Calculated properties

| crystal | space group | case | theory | average DOS within approximately ±0.4 eV of the Fermi level [states/eV per atom] |
|---|---|---|---|---|
| Nb3Al5 | P4/mmm | Pb_Al (next to 6 Al and 6 Nb), 1 in 20 | HSE06 | 0.365 |
| Sn2Ge9Si5 | Cm | Bi_Ge (site 2 of 9), 1 in 27 | rSCAN | 0.163 |
| MgY3O | R-3m | Ca_Mg, 1 in 7 | LDA | 0.834 |
| YNi3Si3 | I4/mmm | Cu substituting for Ni (5-fold site), 1 in 12 | PBEsol | 0.378 |